{"compound": "SnSi3C2Ge2", "space_group": "P3m1", "method": "PET-MAD-S 1.6 (machine-learned potential)", "bulk modulus [GPa]": 105}
{"compound": "LaVZn2", "space_group": "P4/mmm, no. 123", "method": "PET-OMat-S (machine-learned potential)", "remark": "not the ground state", "bulk modulus [GPa]": 54}